At the r²SCAN+rVV10 level, VWSe2S2 [P-6m2] shows a bulk modulus of 49 GPa. At the DFT-r2SCAN level, VCr2Si6 [I4/mmm] shows a bulk modulus of 204 GPa. At the r²SCAN+U level, Cr2TiO5 [C2/c, no. 15] shows a bulk modulus of 204 GPa. According to r²SCAN+U, La4Gd4Cu4ZrTiO20 [P-1, no. 2] has a bulk modulus of 143 GPa. At the DFT-r2SCAN level, Ta2C [Pnnm] shows a bulk modulus of 274 GPa. According to DFT-r2SCAN, T2 phase W5SiB2 has a bulk modulus of 323 GPa. At the r²SCAN+U level, Ca5Mg4V6O24 [I4122, no. 98] shows a bulk modulus of 102 GPa. At the DFT-r2SCAN level, Ta2NbB2 [P4/mbm, no. 127] shows a bulk modulus of 264 GPa. According to r²SCAN+rVV10, SbSe [P21/m, no. 11] has a bulk modulus of 28 GPa. According to DFT-r2SCAN, Zn7Mn9S16 [P-4, no. 81] has a bulk modulus of 67 GPa. According to DFT-r2SCAN, Sc2Mo7Ni [P4/mmm, no. 123] has a bulk modulus of 191 GPa. At the r²SCAN+U level, FePt2SbO8 [Immm] shows a bulk modulus of 234 GPa. At the DFT-r2SCAN level, tetragonal scheelite BVO shows a bulk modulus of 138 GPa. As measured, BiVO4 (C2/c) has a bulk modulus of 150 GPa. At the DFT-r2SCAN level, Ba4Zr(PO4)4 [R-3m, no. 166] shows a bulk modulus of 84 GPa. According to DFT-r2SCAN, ZnBe2O3 [Imm2, no. 44] has a bulk modulus of 194 GPa. At the r²SCAN+rVV10 level, BeSnSb2 [P-4m2, no. 115] shows a bulk modulus of 54 GPa. At the DFT-r2SCAN level, MgZnGe2As4 [P2221] shows a bulk modulus of 64 GPa. At the DFT-PBEsol level, ScPtH [P4/mmm, no. 123] shows a bulk modulus of 140 GPa. At the DFT-r2SCAN level, LiSmBi2 [P4/nmm, no. 129] shows a bulk modulus of 46 GPa. According to DFT-r2SCAN, LuHf3Be4Ge3Si [P-6m2] has a bulk modulus of 134 GPa. At the DFT-r2SCAN level, BiBeSiBO6 [Pca21] shows a bulk modulus of 32 GPa. At the r²SCAN+rVV10 level, Tl3AsSe3 [R3m] shows a bulk modulus of 25 GPa. According to DFT-r2SCAN, V7Fe17Ga4Al4 [I4mm] has a bulk modulus of 131 GPa. At the r²SCAN+rVV10 level, ordered Mg0.25Hg0.75Te [P-43m, no. 215] shows a bulk modulus of 42 GPa.